Computed values

Crystal, Case, Functional, Remark, "Log10 of the rate constant of crossing the barrier in s⁻¹ (from the adsorbed state, 100 °C)", "Log10 of the rate constant of crossing the barrier in s⁻¹ (from the adsorbed state, 200 °C)", "Log10 of the rate constant of crossing the barrier in s⁻¹ (from the adsorbed state, 300 °C)", "Log10 of the rate constant of crossing the barrier in s⁻¹ (from the adsorbed state, 400 °C)"
α-cristobalite SiO2(101) with a single-silanol density of 4.9 nm⁻², "reaction O-H* + SnMe4 → O-SnMe3* + CH4 (first ligand exchange), 1.63 nm² cell", transition-state theory on HSE06-D3(BJ)//r²SCAN+rVV10, r2SCAN+rVV10 missed its lab check on barriers, -3.5, -0.3, 1.8, 3.2